amorphous InGaZnO4, 96 O atoms, defect-free, quenched sample 4 | DFT (r2SCAN) (remark: not checked against measurements; a learned potential made the glass) | mean initial-state ΔE<sub>B</sub>(O 1s) for the 8 sites with 2 Ga + 1 Zn coordination (zero at the mean of all O sites): 0.09 eV | mean initial-state ΔE<sub>B</sub>(O 1s) for the 3 sites with 2 Ga + 2 Zn coordination (zero at the mean of all O sites): 0.64 eV | mean initial-state ΔE<sub>B</sub>(O 1s) for the 5 sites with 1 Ga + 2 Zn coordination (zero at the mean of all O sites): 0.11 eV | mean initial-state ΔE<sub>B</sub>(O 1s) for the 3 sites with 1 Ga + 3 Zn coordination (zero at the mean of all O sites): 0.18 eV | mean initial-state ΔE<sub>B</sub>(O 1s) for the 10 sites with 2 In + 1 Ga coordination (zero at the mean of all O sites): -0.30 eV | average initial-state O 1s XPS chemical shift from the overall mean binding energy for the 7 atoms coordinated to 2 In, 1 Ga and 1 Zn: 0.08 eV